Calculated properties

When one impact of a neutral 50 eV Ar atom on bare Si(111), with adatoms and rest atoms (2×2) (normal incidence, impact parameter 1.28 Å to Si (1.3 Å below the top) and 1.35 Å to another Si (1.8 Å below the top), slab at 0 K, depths below the host's highest atom, negative above it) is calculated with r2SCAN molecular dynamics (remark: one trajectory, not a mean), the projectile depth in the 0.8 fs snapshot is -2.27 angstrom, the projectile depth in the 5 fs snapshot is -1.62 angstrom, the projectile depth in the 9.2 fs snapshot is -0.97 angstrom, the projectile depth in the 13.5 fs snapshot is -0.32 angstrom, the projectile depth in the 17.9 fs snapshot is 0.32 angstrom and the projectile depth in the 20.9 fs snapshot is 0.70 angstrom.